Computed values

Co3ZrB2 in R-3m, #166, Nb_{Zr} (site 1 of 2), substitution level 1/6 by HSE06 → substitution energy 0.8 eV
MoNbTaP3 in Amm2, #38, neutral Mo_{Ta}, 30 atoms per supercell, pure elements as reference by r²SCAN → formation energy 0.8 eV